First-principles data

formula  symmetry  case  theory  mean distance from the doped site to its nearest neighbour [Å]  change in volume per atom [%]
cubic ZnPbRb2F6  Fm-3m, cubic  Br_F, 1-in-24 replacement  r²SCAN  2.356  4.260